DFT results

At the r2SCANh level, ScPb2SbO6 (space group P4/mmm) (at 8 GPa) shows a calculated band gap of 3.38 eV.